DFT results

crystal & symmetry & method & bulk modulus [GPa] \\
\hline
FeAu5 & C2/m & EAM (force field) & 174 \\
BPSe$_{4}$ & I$\bar{4}$ & PBEsol & 31 \\
BaGaAlSeS3 & Aem2 & r2SCAN & 33 \\
Au$_{8}$Ag$_{3}$Ga$_{2}$ & Cmmm & PBEsol & 121 \\
Mo$_{2}$WMn$_{6}$Si$_{3}$ & C2/m & r2SCAN & 281 \\
YAuAgIn & Imm2 & SevenNet-l3i5 (machine-learned potential) & 88 \\
Nb$_{4}$W$_{3}$Mo$_{4}$ & C2/m & PET-OMAD-S (machine-learned potential) & 228 \\
Cs$_{2}$U$_{2}$HfTiTe$_{10}$ & P2/m & PET-OMat-S (machine-learned potential) & 16 \\
IrCoGe$_{2}$ & P4/mmm & PBEsol & 198 \\
In$_{2}$GaP$_{2}$As & Cm & PBEsol & 68 \\
SrCd6ZnAg3 & Amm2 & r2SCAN & 60 \\
K$_{4}$Ag$_{2}$Au$_{2}$SeS$_{3}$ & Imm2 & MACE-MPA-0 (machine-learned potential) & 33 \\